First-principles data

[r²SCAN+D4] ordered Mg0.5Zn0.5S0.25Te0.75 in Pmm2, No. 25: static k value = 9
[HSE06 hybrid DFT] SrCaAu2Zn in Imm2, +2% uniaxial strain along [001] (remark: without LO-TO splitting): highest phonon wavenumber at q = 0 (without LO–TO splitting) = 151 cm-1